Simulation summary

## W$_{24}$N$_{47}$Cl [P1, triclinic], (001) facet
r2SCAN results
remark: may be polar
surface energy per unit area: 1.08 J/m2

## ScZrC2 [R-3m], (10-14) surface
r2SCAN results
surface energy per unit area: 1.59 J/m2

## AgCdAlTe3 [Cm], (51-2) surface
r²SCAN+rVV10 results
surface energy per unit area: 0.40 J/m2

## HgBaS$_{2}$ [Pmc2$_{1}$, orthorhombic], (110) facet
r²SCAN+rVV10 results
surface energy per unit area: 0.63 J/m2